In6Ga2PAs7 [Pm], neutral interstitial Li atom (Li_i), supercell size: 32 atoms, reference: pure elements; DFT (r2SCAN) (remark: doubtful); formation enthalpy: -0.04 eV
NbMoN2 [P-6m2], (11-20) surface, 5.8 Å film; DFT-PBEsol; workfunction: 4.27 eV
hexagonal close-packed Pt(11-20) surface, film 6.9 angstroms in thickness; PW91 (remark: doubtful: it includes the strain energy of another functional's geometry); γ_surf: 1.84 J/m2 [expt.: Pt (phase not stated): mean surface energy = 2.28 J/m² (at melting point)]
ordered InTe0.5Se0.5 [P3m1], 2D slab, 2L; DFT (LDA); VBM depth below vacuum: 5.38 eV